Within DFT (LDA), ordered Ta0.5Nb0.5Co2 (F-43m, #216) (AFM, alternating (001) planes) is found to have a density of states within about 0.2 eV of the Fermi level of 1.540 states/eV per atom and a largest spin moment on one atom of 0.000 μB. Within DFT-PBE, Zr3Ag4Ge2 (P-62m) (-1% biaxial strain in the (0001) plane) is found to have a density of states within about 0.2 eV of the Fermi level of 0.444 states/eV per atom, an energy relative to the unstrained cell of 0.712 meV/atom and a mean in-plane stress, positive in tension of -0.598 GPa. Within DFT-r2SCAN, AlCu (P4/nmm, #129) is found to have a density of states within about 0.2 eV of the Fermi level of 0.345 states/eV per atom and a mean Fermi velocity of 9.099 10⁵ m/s. Within DFT-PBE, ordered W0.5Mo0.5N (P-3m1, #164) (pressure: 4 GPa) is found to have a density of states within about 0.2 eV of the Fermi level of 0.443 states/eV per atom and a mean Fermi velocity of 7.340 10⁵ m/s. SnZrS2 (R-3m) (at 0.5 GPa) was studied in DFT (LDA), where its density of states within about 0.2 eV of the Fermi level equals 0.546 states/eV per atom and its mean Fermi velocity equals 5.656 10⁵ m/s. Within DFT-r2SCAN, ZrTi2MoN4 (R3m, #160) (sheared by +1.12% between the [0001] and [1-100] axes) is found to have a density of states within about 0.2 eV of the Fermi level of 0.446 states/eV per atom. zincblende TaC was studied in r2SCAN+rVV10, where its density of states within about 0.2 eV of the Fermi level equals 0.317 states/eV per atom, its mean Fermi velocity equals 7.647 10⁵ m/s, its shear modulus (Hill average) equals 91.85 GPa, its Young's modulus (Hill average) equals 244.4 GPa and its energy relative to the rocksalt structure equals 533.2 meV/atom. In the lab, TaC (B1, Fm-3m) shows a shear modulus of 220 GPa (300 K). In the lab, TaC (Fm-3m) shows a Young's modulus of 560 GPa. Within WC, rutile RuO2 (pressure: 6 GPa) is found to have a density of states within about 0.2 eV of the Fermi level of 0.529 states/eV per atom.